Calculated properties

1. Cu diffusion along the (11-24)[1-100] symmetric tilt grain boundary in hcp Ru: RPBE (remark: the same calculation in r2SCAN missed its lab check) energy of the substitutional Cu above the most stable state of Cu there 0.00 eV, energy of the pair of substitutional Cu and a vacancy on Ru sites above the most stable state of Cu there 1.33 eV, energy of the Cu interstitial or interstitialcy above the most stable state of Cu there 0.59 eV
2. Cu diffusion along the Σ9 (221)[1-10] symmetric tilt grain boundary in fcc Au: RPBE (remark: the same calculation in r2SCAN missed its lab check) energy of the substitutional Cu above the most stable state of Cu there 0.00 eV, energy of the pair of substitutional Cu and a vacancy on Au sites above the most stable state of Cu there 0.29 eV, energy of the Cu interstitial or interstitialcy above the most stable state of Cu there 0.24 eV